Calculated properties

Within r2SCAN meta-GGA, Zr2HfO6 (I4/mmm) is found to have an a of 3.586 angstrom, a length of lattice vector c of 15.22 angstrom, a crystallographic density D_x of 7.752 g/cm³, an average nearest-neighbour interatomic distance of 2.193 angstrom, a shortest Zr–neighbor distance in the first coordination shell of 2.200 angstrom and a largest Zr–ligand distance in the first coordination shell of 2.202 angstrom.
monoclinic Sn4Si4C5Ge3 (Pm) (-2.25% isotropic strain within the (100) plane) was studied in r2SCAN meta-GGA, where its a equals 6.450 angstrom, its cell parameter along the b axis equals 3.453 angstrom, its length of lattice vector c equals 11.81 angstrom, its crystallographic density D_x equals 5.459 g/cm³, its average nearest-neighbour interatomic distance equals 2.058 angstrom and its shortest Si–neighbor distance in the first coordination shell equals 1.868 angstrom.
NaFe3F10 (I-42m) was studied in PBE+U, where its a equals 7.502 angstrom and its length of lattice vector c equals 10.62 angstrom.
orthorhombic Sn2SSe (Amm2) (P = 1 GPa) was studied in rVV10, where its a equals 4.236 angstrom, its cell parameter along the b axis equals 4.217 angstrom, its length of lattice vector c equals 11.68 angstrom, its crystallographic density D_x equals 5.545 g/cm³ and its average nearest-neighbour interatomic distance equals 2.690 angstrom.
AgCoAl (I4mm) (+3% biaxial strain in the (001) plane) was studied in GGA-PBEsol, where its a equals 2.970 angstrom, its length of lattice vector c equals 9.285 angstrom, its crystallographic density D_x equals 7.855 g/cm³, its average nearest-neighbour interatomic distance equals 2.508 angstrom, its shortest Co–neighbor distance in the first coordination shell equals 2.402 angstrom and its largest Co–ligand distance in the first coordination shell equals 2.402 angstrom.
orthorhombic NiSO3 (Pnma) was studied in PBE+U, where its a equals 5.987 angstrom, its cell parameter along the b axis equals 7.565 angstrom and its length of lattice vector c equals 4.761 angstrom.
Within GGA-PBEsol, orthorhombic YGaAlN3 (Imm2) (+1.6% isotropic strain within the (001) plane) is found to have an a of 3.125 angstrom, a cell parameter along the b axis of 4.660 angstrom, a length of lattice vector c of 9.173 angstrom, a crystallographic density D_x of 5.660 g/cm³, an average nearest-neighbour interatomic distance of 2.099 angstrom and a shortest Y–neighbor distance in the first coordination shell of 2.309 angstrom.
Within PBE+U, hexagonal Ca4V2O9 (P63/m) is found to have an a of 5.543 angstrom and a length of lattice vector c of 14.92 angstrom.
tetragonal Rh2NiAgAl12 (I4/mmm) was studied in GGA-PBEsol, where its a equals 3.995 angstrom, its length of lattice vector c equals 30.04 angstrom, its crystallographic density D_x equals 4.821 g/cm³, its average nearest-neighbour interatomic distance equals 2.666 angstrom, its shortest Ag–neighbor distance in the first coordination shell equals 2.661 angstrom and its largest Ag–ligand distance in the first coordination shell equals 2.825 angstrom.
monoclinic GeSi2O6 (C2) (-1% isotropic strain within the (001) plane) was studied in GGA-PBEsol, where its a equals 8.581 angstrom, its cell parameter along the b axis equals 4.881 angstrom, its length of lattice vector c equals 5.530 angstrom, its crystallographic density D_x equals 3.223 g/cm³, its average nearest-neighbour interatomic distance equals 1.639 angstrom and its shortest Ge–neighbor distance in the first coordination shell equals 1.739 angstrom.
Within GGA-PBEsol, ZrTiO4 (I-4m2) is found to have an a of 3.887 angstrom, a length of lattice vector c of 10.15 angstrom, a crystallographic density D_x of 4.400 g/cm³ and an average nearest-neighbour interatomic distance of 1.980 angstrom. In the lab, ZrTiO4 (orthorhombic, Pbcn) shows a density of 5.06 g/cm³.
CePd2Si2 (I4/mmm) (-2.4% biaxial strain in the (001) plane) was studied in GGA-PBEsol, where its a equals 4.033 angstrom, its length of lattice vector c equals 10.24 angstrom, its crystallographic density D_x equals 8.153 g/cm³, its average nearest-neighbour interatomic distance equals 2.531 angstrom, its shortest Si–neighbor distance in the first coordination shell equals 2.335 angstrom and its largest Si–ligand distance in the first coordination shell equals 2.451 angstrom. When unstrained CePd2Si2 (ThCr2Si2 type, I4/mmm) is measured, a = 4.24, c = 9.88 Å.
monoclinic TaVO5 (P2/m) (P = 5 GPa) was studied in GGA-PBEsol, where its a equals 6.327 angstrom, its cell parameter along the b axis equals 3.567 angstrom, its length of lattice vector c equals 7.400 angstrom, its crystallographic density D_x equals 6.272 g/cm³, its average nearest-neighbour interatomic distance equals 1.814 angstrom and its shortest O–neighbor distance in the first coordination shell equals 1.665 angstrom.
tetragonal HfMn4Al8 (I4/mmm) was studied in GGA-PBE, where its a equals 8.668 angstrom, its length of lattice vector c equals 4.886 angstrom, its crystallographic density D_x equals 5.556 g/cm³, its average nearest-neighbour interatomic distance equals 2.552 angstrom, its shortest Al–neighbor distance in the first coordination shell equals 2.507 angstrom and its largest Al–ligand distance in the first coordination shell equals 3.135 angstrom.
rhombohedral WMoS4 (R3m) was studied in PBE+D3(BJ), where its a equals 3.155 angstrom, its length of lattice vector c equals 36.07 angstrom, its crystallographic density D_x equals 6.539 g/cm³, its average nearest-neighbour interatomic distance equals 2.403 angstrom, its shortest W–neighbor distance in the first coordination shell equals 2.407 angstrom and its largest W–ligand distance in the first coordination shell equals 2.407 angstrom.
Within GGA-PBEsol, Ge9Si2C5 (Pm) (at 4 GPa) is found to have an a of 7.055 angstrom, a cell parameter along the b axis of 3.000 angstrom, a length of lattice vector c of 11.74 angstrom, a crystallographic density D_x of 5.161 g/cm³, an average nearest-neighbour interatomic distance of 1.950 angstrom and a shortest Ge–neighbor distance in the first coordination shell of 1.896 angstrom.